DFT results

Within DFT-PBEsol, Mn2AgSnTe4 (I-42m) is found to have a net spin moment of 0.00 μ_B/atom.

tetragonal LaMn2GeSi (I4mm) ((001) biaxial strain, ε∥ = +1.5%, ε⊥ = 0) was studied in WC, where its net spin moment equals 0.72 μ_B/atom.

tetragonal O (P4_12_12) was studied in SCAN+rVV10, where its net spin moment equals 1.00 μ_B/atom.

Within DFT-PBEsol, tetragonal CrCo8 (I4/mmm) (remark: doubtful) is found to have a net spin moment of 0.94 μ_B/atom.

Within hybrid DFT (HSE06), rhombohedral ScNi2TaO6 (R3) is found to have a net spin moment of 0.00 μ_B/atom.

tetragonal RbSbV2O6 (I-42m) (at p = 9 GPa) was studied in DFT-PBEsol, where its net spin moment equals 0.03 μ_B/atom.

monoclinic Co2Pd3Ni (C2/m) was studied in DFT (r2SCAN), where its net spin moment equals 0.99 μ_B/atom.

Within DFT-PBEsol, Fe2CoPt2Ni (P4mm) is found to have a net spin moment of 1.47 μ_B/atom.

hexagonal PuSi2 (P6/mmm) was studied in DFT-PBEsol (remark: not the ground state), where its net spin moment equals 1.80 μ_B/atom.

NbMo4Co (F-43m) was studied in DFT (r2SCAN) (remark: not the ground state), where its net spin moment equals 0.56 μ_B/atom.

monoclinic VSn2PtS8 (P2/m) (-3.6% [100] uniaxial strain, lateral dimensions fixed) was studied in OFR2, where its net spin moment equals 0.08 μ_B/atom.

Within DFT-PBEsol, Ta4FeCu3 (Pmmm) (on the lattice of Hf4FeCu3) is found to have a net spin moment of 0.13 μ_B/atom.

rhombohedral VSe2 (R3m) was studied in HSE06+D3(BJ), where its net spin moment equals 0.36 μ_B/atom.

rhombohedral NiPtF6 (R-3) was studied in DFT (r2SCAN), where its net spin moment equals 0.25 μ_B/atom. In the lab, NiPtF6 (R-3) shows a saturation moment per atom of 0.136 μB (LiSbF6 type, 4.2 K, magnetization vs 1/H).

Within DFT-PBEsol, Cu5CoPd3Pt (Pmm2) is found to have a net spin moment of 0.21 μ_B/atom.

Within AM05, tetragonal MnCo2Pt9 (P4/mmm) is found to have a net spin moment of 0.84 μ_B/atom.